Computed values

formula & space group & functional & ΔE_f [eV atom⁻¹] \\
\hline
Ca₅La₃Ni₂Ti₄N₁₂ & No. 38 & r2SCAN meta-GGA & -1.4 \\
CoWO3(BO3) & P1 & r2SCAN+U & -1.9 \\